Mo(CO)6 on a Ge(100)-(2×1) slab whose dimer atoms each carry one H (coverage 0.78 per nm², intact) was studied in r2SCAN+rVV10, where its shortest nonbonded distance from adsorbate Mo to surface H equals 3.50 Å.